formula  case  functional  remark  result
near-interface O vacancy with 2 N substituted for 2 O beside it, for amorphous Al₂O₃ on amorphous InGaZnO₄  0.7 Å into the amorphous InGaZnO4 from interface 2  TASK  one site in one model; a metastable level in HSE06; the defect moves or rebonds away from this site; includes a wider rearrangement of the stack; the same calculation in HSE06 missed its lab check  Fermi level above the amorphous InGaZnO₄ VBM at which charge states +1 and 0 have equal formation energy 1.31 eV
V_O with added H near the a-SiO₂/a-InGaZnO₄ interface (model 2)  0.4 Å into the amorphous SiO2 from interface 1  TASK  one site in one model; one charge is only metastable; includes a wider rearrangement of the stack; the same calculation in HSE06 missed its lab check  Fermi level above the amorphous InGaZnO₄ VBM at which charge states +1 and 0 have equal formation energy 3.62 eV; Fermi level above the amorphous InGaZnO₄ VBM at which charge states +1 and -1 have equal formation energy 2.61 eV